Simulation summary

monoclinic C₄H₁₄Cl₄CuN₂ (P2₁/c, No. 14) by r2SCAN+rVV10 shifted to the HSE06 gap => photon energy at which the direct absorption coefficient reaches 1 μm⁻¹ 3.33 eV, theoretical optical absorption onset relative to Eg 0.40 eV, photon energy at which the direct absorption coefficient reaches 10 μm⁻¹ 3.33 eV, α at 589 nm (direct transitions only) 0.00 per μm, photovoltaic efficiency limit of a 0.5 μm film from direct optical transitions 1.8 %
rhombohedral Sc₂NiCu₃ (R3̄m, No. 166) by r²SCAN => C11 190 GPa, C12 101 GPa, C13 84.7 GPa, C33 221 GPa, C44 62.5 GPa, C14 9.9 GPa
orthorhombic CaSbAs (Cmcm, No. 63) by r2SCAN+rVV10 => L* (CIELAB colour) 81, a* (CIELAB colour) -2, CIE 1976 b* coordinate 13, C* (CIELAB color) 13
rhombohedral Sc₂Ni₃Rh (R3̄m, No. 166) by r²SCAN => mean atoms-in-molecules (AIM) charge on Sc 1.53 e, mean atoms-in-molecules (AIM) charge on Ni -0.60 e, mean atoms-in-molecules (AIM) charge on Rh -1.25 e